First-principles data

TiFe2B4 (space group Immm, orthorhombic) by DFT-r2SCAN → interband ε2 (3 eV) 13, interband ε2 (5 eV) 9.5
CH3NH3SnBr3 (space group Pm) by DFT-HSE06 → calculated band gap 1.27 eV